* ordered Hf0.75Ti0.25S2 in No. 166: r2SCAN (remark: doubtful: the cell and its end members may not have kept one structure) TiS2–HfS2 mixing energy (Fd-3m endmembers as reference) 8.001 meV/atom
* ZrNi2Cu in No. 123: MACE-MPA-0 (machine-learned potential) incompressibility 149 GPa
* MnFe2Si3 in No. 65, in the MnFe2Ge3 lattice: r2SCAN (remark: without LO-TO splitting) ω_max(Γ) 347 1/cm
* PdRhIn2 in No. 225: BEEF-vdW (remark: without LO-TO splitting) ω_max(Γ) 146 1/cm
* Sc2RhZn in No. 123: PET-MAD-S 1.6 (machine-learned potential) Hill-averaged shear modulus G_H 42.87 GPa, VRH-averaged elastic modulus E 112.3 GPa, C11 148.0 GPa, C12 82.60 GPa, C13 71.65 GPa, C33 138.0 GPa
* LuInC3N6 in R3: PBEsol polycrystalline longitudinal elastic wave velocity v_l 4.671 km s⁻¹, polycrystalline transverse sound velocity 2.448 km s⁻¹, Debye temperature from elastic wave velocities 333.4 K
* ordered Mg0.2Zn0.8S0.2Se0.8 in No. 160: DD-PBE0 calculated lowest direct bandgap 2.680 eV
* KTlO2 in P-3m1: PET-MAD-S 1.6 (machine-learned potential) Hill-averaged shear modulus G_H 28.14 GPa, VRH-averaged elastic modulus E 75.52 GPa, C11 144.8 GPa, C12 69.26 GPa, C13 27.27 GPa, C33 180.0 GPa